First-principles data

r2SCAN+D3(BJ) run on BiSb3As4Se4 (Cm, monoclinic) finished: theoretical density = 6.139 g cm⁻³, average nearest-neighbor distance = 2.590 Å, lattice constant a = 20.74 Å, b = 5.595 Å, lattice parameter c = 5.761 Å, lattice angle β of the conventional cell = 105.7 deg